Q: What does HSE06 give for Ge<sub>4</sub>N<sub>4</sub>SO (Cm)?
A: The average distance between O and its 2 nearest neighbours is 1.756 angstrom and the average distance between S and its 2 nearest neighbours is 2.192 angstrom.